SrBe2N2 (I4/mcm) by HSE → formation energy -1.10 eV per atom
Na3MnI2Cl3 (P2/m, #10) by r2SCAN+U → formation energy -1.64 eV per atom
ThAs2 (P4/nmm, #129) by r²SCAN → formation energy -1.21 eV per atom
Ba2ZnS3 (Pnma) by r2SCANh → formation energy -2.00 eV per atom
CaNi2Sn2 (P21/m, #11) by GGA-PBE → formation energy -0.40 eV per atom
Na3Fe5O8 (P-4, #81) by r²SCAN → formation energy -1.64 eV per atom
TaCoB2 (Pnma, #62) by r²SCAN → formation energy -0.63 eV per atom
YThHf2N5 (Cm) by GGA-PBEsol → formation energy -1.69 eV per atom
Cs3NaW2O8 (P-3m1, #164) by HSE → formation energy -2.18 eV per atom
BaNi2Ga2 (I4/mmm, #139) by r²SCAN → formation energy -0.35 eV per atom
CaNi2GeAs (P4/nmm, #129) by r2SCAN+rVV10 → formation energy -0.66 eV per atom
ErPt2Si2 (P4/nmm, #129) by GGA-PBE → formation energy -1.06 eV per atom